First-principles data

With DFT-r2SCAN, we obtain for CaScTaAu2 (I-4m2) a cell volume per atom of 23 Å³/atom.
Calculations on Ce2N2Te (P-3m1, trigonal) with PET-OMat-S (machine-learned potential) yield an enthalpy of formation of -1.6 eV/atom.
Calculations on MgCdZnSe2S (P1, triclinic) with HISS yield an electron band mass of 0.19 m_0.
Calculations on TaNb2Bi3 (I4_1md, tetragonal) with MACE-MPA-0 (machine-learned potential) yield a minimum optical phonon frequency ω_min at the Γ point (imaginary modes negative) of 27.13 1/cm.
With DFT-PBEsol, we obtain for VMo2 (P-3m1, trigonal) a mean density of states in a window of roughly ±0.2 eV centred on EF of 0.563 states/eV per atom, an average Fermi velocity of 6.361 10⁵ m/s, an isotropic shear modulus μ (Hill approximation) of 103.3 GPa, a Hill Young's modulus EH of 273.1 GPa, an elastic stiffness c11 of 390.5 GPa and an elastic stiffness c12 of 176.5 GPa.
With PET-OMat-S (machine-learned potential), we obtain for Cs2MnCl4Br2 (I4/mmm, tetragonal) a bulk modulus B of 9 GPa.
Calculations on Mg2YIr2 (I4/mmm, tetragonal) (in the Mg2YFe2 lattice) with MACE-MPA-0 (machine-learned potential) (remark: without LO-TO splitting) yield a highest-frequency Γ mode without LO–TO splitting of 344 1/cm.
Calculations on Ba2LuVO6 (Fm-3m, cubic) with DFT-HSE06 yield a theoretical bandgap of 2.9 eV.